Relaxed structures from a DFT study of interstitial Ga at the 90° Shockley partial in Si (Fd-3m)

They can include metastable forms and reference structures, such as a clean host or a free molecule. Learned potentials proposed many of the starting structures, and made any amorphous part.

The defect in the dipole's cell (GaSi576, charge -1), relaxed in r2SCAN:
577
Lattice="18.8602 -18.9094 0.0129 21.0645 18.9094 -0.0214 0 0 15.3992" pbc="T T T"
Si 19.647 -16.151 0.021
Si 21.833 -15.352 0.022
Si 15.071 -12.993 0.021
Si 21.735 -12.996 0.016
Si 17.291 -12.201 0.021
Si 23.918 -12.169 0.013
Si 10.545 -9.88 0.023
Si 17.261 -9.836 0.016
Si 23.887 -9.831 0.008
Si 19.484 -9.052 0.012
Si 19.513 -6.692 0.011
Si 28.308 -5.968 0.013
Si 8.256 -5.888 0.017
Si 15.064 -5.898 0.007
Si 21.739 -5.903 0.006
Si 28.322 -3.639 0.007
Si 34.767 -3.587 0.02
Si 8.182 -3.514 0.005
Si 15.162 -3.532 0.005
Si 21.842 -3.544 0.004
Si 3.678 -2.761 0.026
Si 17.434 -2.756 0.004
Si 17.732 -0.406 0.012
Si 1.095 0.396 0.038
Si 20.253 2.748 0.004
Si 7.342 2.789 0.005
Si 13.743 2.896 0.018
Si 29.291 3.414 0.024
Si 22.503 3.54 0.002
Si 15.95 3.608 0.007
Si 29.364 5.812 0.02
Si 16.012 5.944 0.01
Si 22.614 5.899 0.004
Si 31.618 6.625 0.031
Si 18.221 6.718 0.005
Si 24.861 6.671 0.007
Si 24.891 9.039 0.006
Si 11.639 9.065 -0.011
Si 18.241 9.066 0.011
Si 13.843 9.834 0.024
Si 20.452 9.848 0.001
Si 27.127 9.821 0.018
Si 20.417 12.203 0.001
Si 27.1 12.197 0.007
Si 15.999 12.977 0.006
Si 22.627 12.992 0.001
Si 22.534 15.351 0.001
Si 18.086 16.129 0.002
Si 30.518 -2.919 0.106
Si 3.356 -0.4 0.087
Si 7.633 0.426 0.077
Si 13.813 12.168 0.055
Si 13.345 0.614 0.264
Si 30.969 -0.67 0.461
Si 11.134 0.617 1.259
Si 33.12 -0.538 1.408
Si 11.715 -3.429 1.809
Si 10.578 2.869 1.762
Si 16.331 -16.141 1.924
Si 18.531 -15.347 1.947
Si 18.422 -12.989 1.943
Si 25.023 -12.961 1.925
Si 13.892 -12.248 1.945
Si 20.628 -12.201 1.94
Si 13.898 -9.861 1.934
Si 20.593 -9.845 1.935
Si 27.183 -9.82 1.906
Si 16.133 -9.058 1.943
Si 29.401 -9.092 1.925
Si 9.43 -9.05 1.95
Si 22.799 -9.047 1.934
Si 29.392 -6.773 1.929
Si 16.165 -6.684 1.943
Si 22.822 -6.698 1.931
Si 9.431 -6.644 1.936
Si 18.41 -5.905 1.938
Si 25.035 -5.92 1.922
Si 11.682 -5.828 1.873
Si 25.119 -3.571 1.922
Si 18.512 -3.542 1.939
Si 20.762 -2.751 1.927
Si 27.331 -2.809 1.942
Si 33.681 -2.773 1.94
Si 14.051 -2.703 1.909
Si 27.578 -0.46 1.86
Si 21.041 -0.4 1.91
Si 23.314 0.386 1.858
Si 37.724 0.411 1.901
Si 23.617 2.736 1.914
Si 4.078 2.759 1.939
Si 16.962 2.757 1.936
Ga 32.725 3.308 1.883
Si 19.187 3.549 1.931
Si 25.912 3.477 1.907
Si 6.228 3.606 1.909
Si 12.711 3.733 1.922
Si 19.292 5.905 1.929
Si 25.989 5.856 1.919
Si 12.733 6.04 1.93
Si 14.946 6.746 1.934
Si 21.518 6.696 1.927
Si 8.341 6.767 1.863
Si 28.266 9.016 1.94
Si 14.948 9.075 1.944
Si 21.552 9.056 1.929
Si 23.778 9.842 1.928
Si 17.144 9.865 1.933
Si 17.102 12.213 1.935
Si 23.751 12.208 1.929
Si 19.304 12.987 1.926
Si 25.976 13.004 1.931
Si 19.211 15.335 1.92
Si 21.395 16.144 1.923
Si 21.091 18.505 1.929
Si 31.58 -5.988 2.013
Si 4.831 -3.538 1.956
Si 7.054 -2.708 1.962
Si 14.525 -0.374 2.009
Si 4.482 0.412 2.009
Si 16.741 0.402 1.959
Si 30.337 2.596 1.984
Si 32.734 5.785 1.958
Si 28.254 6.614 1.959
Si 31.539 -3.659 2.065
Si 6.794 -0.341 2.112
Si 29.776 0.295 2.262
Si 32.569 0.86 3.177
Si 11.231 -0.343 3.465
Si 9.469 3.685 3.697
Si 26.085 -9.071 3.838
Si 26.085 -6.744 3.847
Si 12.788 -6.636 3.829
Si 21.839 -3.55 3.85
Si 24.063 -2.763 3.844
Si 10.654 -2.65 3.756
Si 24.289 -0.409 3.82
Si 36.745 -0.436 3.839
Si 26.51 0.352 3.767
Si 13.683 2.783 3.827
Si 22.517 3.537 3.839
Si 36.263 3.548 3.833
Si 22.626 5.901 3.845
Si 9.45 6.01 3.765
Si 24.875 6.676 3.84
Si 24.908 9.053 3.846
Si 19.648 -16.147 3.878
Si 21.834 -15.345 3.876
Si 15.077 -12.998 3.857
Si 21.733 -12.994 3.866
Si 17.297 -12.206 3.87
Si 23.925 -12.196 3.859
Si 10.541 -9.875 3.877
Si 23.886 -9.853 3.856
Si 17.265 -9.843 3.863
Si 19.487 -9.057 3.86
Si 12.772 -9.036 3.85
Si 19.517 -6.699 3.857
Si 28.3 -6.039 3.851
Si 15.048 -5.871 3.866
Si 21.738 -5.905 3.855
Si 8.318 -5.807 3.868
Si 28.316 -3.733 3.856
Si 15.121 -3.494 3.871
Si 34.789 -3.533 3.875
Si 8.306 -3.392 3.859
Si 3.653 -2.768 3.872
Si 17.413 -2.743 3.865
Si 3.335 -0.407 3.878
Si 17.715 -0.393 3.919
Si 1.102 0.402 3.863
Si 13.427 0.425 3.901
Si 19.985 0.397 3.867
Si 20.266 2.749 3.851
Si 26.979 2.683 3.872
Si 7.297 2.892 3.86
Si 29.319 3.382 3.945
Si 15.898 3.557 3.855
Si 29.366 5.792 3.906
Si 15.989 5.91 3.857
Si 31.613 6.635 3.865
Si 18.203 6.696 3.852
Si 11.642 6.779 3.851
Si 18.23 9.048 3.851
Si 11.637 9.099 3.856
Si 13.853 9.835 3.874
Si 20.441 9.839 3.853
Si 27.149 9.852 3.855
Si 13.834 12.162 3.901
Si 20.408 12.194 3.853
Si 27.143 12.246 3.85
Si 16.002 13.014 3.857
Si 22.616 12.984 3.852
Si 22.516 15.341 3.85
Si 18.124 16.123 3.856
Si 30.45 -2.865 4.015
Si 34.057 2.711 3.97
Si 7.705 0.602 4.128
Si 34.606 0.43 4.193
Si 29.913 -0.609 4.499
Si 9.908 0.607 5.127
Si 27.697 -0.625 5.518
Si 10.446 2.852 5.629
Si 11.704 -3.437 5.742
Si 8.356 6.75 5.714
Si 16.322 -16.154 5.797
Si 18.524 -15.355 5.81
Si 18.419 -12.996 5.798
Si 25.023 -12.945 5.797
Si 13.945 -12.209 5.788
Si 20.625 -12.207 5.794
Si 20.586 -9.852 5.788
Si 13.914 -9.834 5.774
Si 27.193 -9.827 5.758
Si 22.792 -9.061 5.78
Si 29.398 -9.06 5.792
Si 9.424 -9.046 5.796
Si 16.148 -9.048 5.785
Si 16.175 -6.682 5.78
Si 22.81 -6.715 5.78
Si 29.395 -6.737 5.798
Si 9.427 -6.646 5.793
Si 31.599 -5.986 5.84
Si 18.418 -5.906 5.781
Si 25.019 -5.946 5.772
Si 11.676 -5.834 5.766
Si 4.816 -3.555 5.787
Si 25.078 -3.612 5.773
Si 18.523 -3.547 5.778
Si 27.286 -2.9 5.762
Si 20.77 -2.751 5.776
Si 33.712 -2.782 5.823
Si 7.024 -2.711 5.776
Si 14.011 -2.696 5.819
Si 21.05 -0.401 5.785
Si 4.32 0.406 5.831
Si 16.582 0.408 5.843
Si 23.286 0.4 5.761
Si 37.777 0.405 5.769
Si 23.589 2.75 5.776
Si 4.082 2.771 5.788
Si 16.949 2.751 5.782
Si 19.183 3.542 5.773
Si 25.863 3.518 5.77
Si 32.861 3.527 5.839
Si 6.238 3.629 5.804
Si 12.658 3.586 5.753
Si 12.702 5.932 5.76
Si 19.29 5.902 5.775
Si 25.971 5.885 5.775
Si 32.783 5.894 5.799
Si 28.232 6.648 5.797
Si 14.913 6.703 5.781
Si 21.52 6.687 5.771
Si 14.932 9.044 5.794
Si 21.551 9.047 5.775
Si 28.256 9.037 5.785
Si 17.135 9.838 5.772
Si 23.778 9.83 5.773
Si 17.106 12.185 5.767
Si 23.747 12.195 5.773
Si 19.304 12.982 5.782
Si 25.969 12.989 5.774
Si 19.22 15.334 5.787
Si 21.408 16.144 5.783
Si 21.157 18.512 5.797
Si 31.576 -3.661 5.89
Si 6.528 -0.375 5.887
Si 14.26 -0.334 5.947
Si 30.649 2.663 5.856
Si 33.486 -0.427 5.957
Si 31.267 0.367 6.143
Si 9.813 -0.375 7.311
Si 26.749 0.327 7.514
Si 10.404 -2.683 7.599
Si 24.433 -0.411 7.628
Si 9.466 3.675 7.588
Si 9.441 5.998 7.641
Si 19.659 -16.149 7.733
Si 21.842 -15.347 7.729
Si 15.073 -12.999 7.72
Si 21.743 -12.99 7.718
Si 17.293 -12.204 7.723
Si 23.925 -12.161 7.714
Si 10.541 -9.86 7.725
Si 17.259 -9.839 7.716
Si 23.898 -9.819 7.708
Si 12.781 -9.056 7.701
Si 19.484 -9.053 7.713
Si 26.104 -9.038 7.684
Si 12.809 -6.67 7.678
Si 19.512 -6.693 7.711
Si 26.123 -6.699 7.696
Si 8.254 -5.884 7.715
Si 15.063 -5.897 7.707
Si 21.739 -5.903 7.706
Si 28.335 -5.932 7.718
Si 28.379 -3.588 7.722
Si 34.808 -3.638 7.71
Si 8.18 -3.511 7.704
Si 15.16 -3.531 7.705
Si 21.841 -3.543 7.704
Si 3.681 -2.762 7.73
Si 17.432 -2.756 7.703
Si 24.074 -2.754 7.692
Si 17.73 -0.406 7.711
Si 36.739 -0.413 7.7
Si 19.966 0.4 7.69
Si 27.02 2.687 7.652
Si 7.343 2.789 7.703
Si 20.25 2.75 7.703
Si 13.741 2.895 7.715
Si 29.336 3.42 7.717
Si 22.5 3.542 7.7
Si 36.23 3.545 7.71
Si 15.948 3.608 7.703
Si 29.36 5.82 7.713
Si 16.012 5.944 7.705
Si 22.613 5.9 7.701
Si 11.645 6.741 7.681
Si 18.22 6.719 7.699
Si 24.86 6.672 7.702
Si 31.604 6.651 7.714
Si 24.889 9.04 7.704
Si 11.641 9.062 7.687
Si 18.24 9.068 7.701
Si 13.845 9.828 7.721
Si 20.453 9.846 7.702
Si 27.125 9.821 7.712
Si 20.419 12.2 7.705
Si 27.099 12.198 7.704
Si 16.018 12.941 7.702
Si 22.629 12.99 7.702
Si 22.537 15.348 7.706
Si 18.105 16.131 7.708
Si 3.376 -0.4 7.804
Si 1.126 0.401 7.771
Si 7.631 0.426 7.776
Si 34.532 0.37 7.816
Si 34.017 2.704 7.755
Si 13.822 12.16 7.752
Si 30.591 -2.848 7.851
Si 13.344 0.613 7.962
Si 31.121 -0.599 8.35
Si 11.133 0.615 8.957
Si 11.714 -3.426 9.508
Si 33.292 -0.616 9.472
Si 10.578 2.867 9.46
Si 16.331 -16.15 9.647
Si 18.424 -12.991 9.644
Si 25.026 -12.961 9.625
Si 13.894 -12.259 9.643
Si 20.63 -12.199 9.64
Si 13.888 -9.866 9.634
Si 20.594 -9.843 9.634
Si 27.184 -9.822 9.605
Si 16.127 -9.065 9.642
Si 29.401 -9.1 9.623
Si 22.801 -9.043 9.634
Si 29.393 -6.782 9.627
Si 16.16 -6.688 9.642
Si 22.827 -6.693 9.629
Si 9.429 -6.637 9.636
Si 18.405 -5.909 9.637
Si 25.041 -5.911 9.62
Si 11.682 -5.826 9.572
Si 25.128 -3.559 9.619
Si 18.507 -3.544 9.638
Si 20.756 -2.751 9.625
Si 27.343 -2.787 9.643
Si 14.05 -2.701 9.609
Si 21.033 -0.399 9.608
Si 27.577 -0.427 9.556
Si 23.304 0.388 9.555
Si 37.729 0.398 9.642
Si 23.613 2.738 9.611
Si 4.09 2.759 9.64
Si 16.958 2.759 9.634
Si 32.726 3.391 9.639
Si 25.909 3.484 9.603
Si 6.237 3.607 9.609
Si 19.182 3.552 9.628
Si 12.711 3.73 9.62
Si 32.713 5.804 9.635
Si 19.29 5.909 9.627
Si 25.985 5.862 9.617
Si 12.733 6.037 9.629
Si 14.947 6.739 9.632
Si 21.518 6.696 9.627
Si 8.342 6.766 9.562
Si 28.263 9.024 9.636
Si 14.951 9.066 9.641
Si 21.551 9.055 9.63
Si 17.15 9.848 9.633
Si 23.777 9.841 9.628
Si 17.114 12.189 9.638
Si 23.752 12.206 9.63
Si 19.307 12.986 9.631
Si 25.977 13.002 9.631
Si 19.208 15.336 9.632
Si 21.396 16.139 9.629
Si 18.532 -15.348 9.652
Si 9.425 -9.039 9.65
Si 31.586 -6.02 9.715
Si 4.833 -3.541 9.657
Si 33.737 -2.901 9.65
Si 7.056 -2.709 9.664
Si 14.524 -0.373 9.708
Si 4.499 0.413 9.72
Si 16.74 0.403 9.658
Si 30.37 2.648 9.714
Si 28.248 6.624 9.652
Si 21.098 18.5 9.65
Si 31.565 -3.699 9.776
Si 6.805 -0.341 9.817
Si 29.768 0.343 9.973
Si 11.232 -0.343 11.165
Si 34.236 0.335 11.417
Si 9.472 3.681 11.398
Si 26.084 -9.073 11.536
Si 26.083 -6.746 11.544
Si 12.787 -6.634 11.528
Si 28.297 -6.046 11.545
Si 28.316 -3.739 11.547
Si 21.834 -3.551 11.545
Si 24.057 -2.761 11.536
Si 10.655 -2.65 11.457
Si 24.279 -0.406 11.515
Si 36.558 -0.416 11.501
Si 26.496 0.365 11.461
Si 33.977 2.703 11.522
Si 13.682 2.783 11.528
Si 20.259 2.751 11.548
Si 22.509 3.538 11.534
Si 36.209 3.525 11.536
Si 22.624 5.901 11.545
Si 9.45 6.005 11.464
Si 24.873 6.678 11.542
Si 24.907 9.054 11.547
Si 19.663 -16.148 11.571
Si 21.844 -15.344 11.572
Si 15.061 -13.017 11.563
Si 21.735 -12.994 11.565
Si 17.285 -12.218 11.566
Si 23.926 -12.196 11.558
Si 10.541 -9.87 11.57
Si 17.257 -9.852 11.562
Si 23.886 -9.854 11.554
Si 19.482 -9.063 11.559
Si 12.771 -9.034 11.551
Si 19.512 -6.703 11.555
Si 15.048 -5.871 11.565
Si 21.735 -5.907 11.552
Si 8.318 -5.807 11.571
Si 34.802 -3.613 11.599
Si 15.12 -3.494 11.57
Si 8.308 -3.392 11.56
Si 3.653 -2.772 11.573
Si 17.412 -2.743 11.565
Si 3.343 -0.41 11.583
Si 17.713 -0.392 11.619
Si 1.113 0.401 11.569
Si 13.428 0.426 11.601
Si 19.982 0.398 11.566
Si 26.975 2.695 11.567
Si 7.301 2.89 11.561
Si 15.898 3.557 11.556
Si 29.35 5.823 11.61
Si 15.989 5.909 11.559
Si 31.603 6.637 11.568
Si 18.203 6.694 11.555
Si 11.641 6.77 11.55
Si 18.23 9.045 11.559
Si 11.635 9.088 11.555
Si 13.853 9.811 11.574
Si 20.441 9.837 11.556
Si 27.148 9.853 11.556
Si 13.836 12.13 11.603
Si 20.408 12.192 11.557
Si 27.143 12.245 11.551
Si 16.012 12.956 11.571
Si 22.617 12.981 11.554
Si 22.516 15.337 11.553
Si 18.095 16.145 11.551
Si 30.449 -2.876 11.698
Si 29.314 3.427 11.663
Si 7.713 0.601 11.831
Si 29.873 -0.621 12.148
Si 9.913 0.607 12.831
Si 27.682 -0.626 13.201
Si 10.448 2.852 13.331
Si 11.705 -3.437 13.442
Si 27.273 -2.908 13.446
Si 33.384 -0.429 13.412
Si 37.691 0.391 13.423
Si 8.354 6.744 13.413
Si 16.322 -16.153 13.479
Si 18.525 -15.359 13.487
Si 18.412 -13 13.494
Si 25.022 -12.948 13.497
Si 13.936 -12.211 13.488
Si 20.62 -12.21 13.491
Si 20.582 -9.855 13.486
Si 13.91 -9.835 13.474
Si 27.188 -9.834 13.457
Si 9.426 -9.052 13.499
Si 16.145 -9.051 13.484
Si 22.789 -9.064 13.478
Si 29.393 -9.072 13.489
Si 29.385 -6.752 13.493
Si 9.429 -6.651 13.492
Si 16.174 -6.684 13.479
Si 22.806 -6.717 13.477
Si 31.59 -6.012 13.529
Si 18.417 -5.907 13.48
Si 25.015 -5.949 13.468
Si 11.676 -5.835 13.467
Si 4.818 -3.557 13.487
Si 25.067 -3.613 13.464
Si 18.522 -3.548 13.477
Si 20.77 -2.752 13.474
Si 33.679 -2.785 13.494
Si 7.026 -2.712 13.477
Si 14.012 -2.696 13.519
Si 21.049 -0.402 13.484
Si 4.328 0.405 13.53
Si 16.582 0.409 13.544
Si 23.285 0.4 13.462
Si 4.085 2.769 13.487
Si 16.949 2.751 13.483
Si 23.58 2.75 13.468
Si 19.183 3.541 13.475
Si 25.848 3.521 13.463
Si 32.864 3.509 13.466
Si 6.24 3.627 13.503
Si 12.659 3.586 13.456
Si 12.702 5.931 13.462
Si 19.29 5.901 13.478
Si 25.969 5.887 13.477
Si 32.777 5.878 13.487
Si 14.913 6.7 13.485
Si 21.52 6.686 13.473
Si 28.229 6.657 13.512
Si 14.932 9.039 13.5
Si 21.552 9.046 13.476
Si 28.255 9.042 13.489
Si 17.136 9.83 13.485
Si 23.779 9.829 13.475
Si 17.106 12.176 13.491
Si 23.748 12.194 13.474
Si 19.298 12.988 13.478
Si 25.97 12.987 13.475
Si 19.204 15.344 13.478
Si 21.395 16.144 13.478
Si 21.1 18.507 13.46
Si 31.559 -3.694 13.569
Si 6.533 -0.377 13.588
Si 14.261 -0.334 13.647
Si 30.622 2.694 13.566
Si 31.177 0.378 13.764
Si 9.815 -0.375 15.014
Si 26.755 0.321 15.217
Si 34.517 0.408 15.235
Si 10.405 -2.684 15.3
Si 24.437 -0.414 15.326
Si 26.995 2.684 15.338
Si 9.465 3.676 15.289
Si 9.44 5.999 15.341
Si 12.78 -9.058 15.403
Si 26.092 -9.055 15.382
Si 12.809 -6.673 15.378
Si 26.101 -6.722 15.394
Si 24.075 -2.757 15.392
Si 36.703 -0.424 15.374
Si 19.97 0.398 15.392
Si 34.055 2.715 15.355
Si 36.244 3.554 15.375
Si 11.644 6.743 15.382
